pristine molybdenum (110) substrate, C atom (bonded to H and 2 C, and to 2 Mo of the surface; one of 2 alike) of intact adsorbed (2,4-dimethylpentadienyl)(ethylcyclopentadienyl)ruthenium, coverage = 0.89/nm2
functional: PBEsol ΔSCF on r²SCAN+rVV10 geometries
remark: not checked against measurements; partly dissociated, with a bond stretched by over 18%
core-level C 1s binding-energy shift (relative to C bonded to H, 2 C and Ru in gaseous Ru(EtCp)(dmpd), 1.43, 1.43 and 2.19 Å from its heavy neighbours, after adding the adsorbate-free surface's work function): -0.84 eV

(NH2 + H)/AlN(10-10) (one Al-NH2 bond per top Al, one N-H bond per top N), C atom (in C4H10AlO; bonded to H, O and 2 C) of the adsorbed product of the step N-H* + AlMe2(OiPr) → N-AlMe(OiPr)* + CH4, coverage = 1.08/nm2
functional: HSE06 ΔSCF on r²SCAN+rVV10 geometries
remark: not checked against measurements; the product may have lower forms
C 1s CLS (zero at C attached to H, O and 2 C in gas-phase Me2AlOiPr): -1.01 eV

pristine surface of amorphous InGaZnO4, C atom (bonded to 2 H, C and In; one of 2 alike) of intact adsorbed InEt3, coverage = 0.86/nm2
functional: HSE06 ΔSCF on r²SCAN+rVV10 geometries
remark: not checked against measurements; one small patch, and a learned potential made the glass; at best metastable, as a reacted form is lower
core-level C 1s binding-energy shift (relative to C bonded to 2 H, C and In in gaseous InEt3): -0.09 eV

α-cristobalite SiO2(101) with 4.9 Q³ silanols/nm², C atom (bonded to H and 2 C; one of 4 alike) of intact adsorbed ScCp3, coverage = 0.61/nm2
functional: r²SCAN ΔSCF on r²SCAN+rVV10 geometries
remark: not checked against measurements; partly dissociated, with a bond stretched by over 18%
core-level C 1s binding-energy shift (relative to C bonded to H, 2 C and Sc in gaseous ScCp3): -1.16 eV
initial-state part of the C 1s shift (relative to C bonded to H, 2 C and Sc in gaseous ScCp3): -0.60 eV
final-state (screening) part of the C 1s shift (relative to C bonded to H, 2 C and Sc in gaseous ScCp3): -0.56 eV